With r2SCAN ΔSCF on r2SCAN+rVV10 geometries, we obtain for a surface Hf atom (bonded to 6 O, and to O of the adsorbate; 1.9 Å below the adsorbate-free surface's top heavy atom) beside intact adsorbed acetic acid on hydroxylated (-111) surface of monoclinic HfO2 (2.3 terminal OH/nm², 2.3 bridging OH/nm², 2.3 H2O/nm²) (coverage 0.76 per nm²) (remark: its lab check passed, but had no case like this; its calibration, in a metal, may not carry over; at best metastable, as a reacted form is lower; less sure for a transition metal in a compound) a Hf 4f7/2 binding energy (referenced to the vacuum level of the adsorbate-free surface, calibrated to one measured line) of 21.22 eV.